First-principles data

compound, symmetry, theory, shear modulus G [GPa], Young's modulus (Y) [GPa], lateral contraction ratio ν, ρ [g/cm3], bulk modulus [GPa], elastic anisotropy index Aᵁ
InSm2Ge2, P4/mbm, DFT-r2SCAN, 38.6, 97.9, 0.27, 7.81, 70.0, 0.61